Computed values

According to r²SCAN, a (001)-oriented surface of Pd$_2$Ni$_{13}$ [P$\bar{1}$, no. 2] has a surface energy of 2.11 J/m2.
At the r²SCAN level, a (0001)-oriented surface of FeLiO$_2$ [P6$_3$mc, no. 186] (remark: may be polar) shows a surface energy of 1.05 J/m2.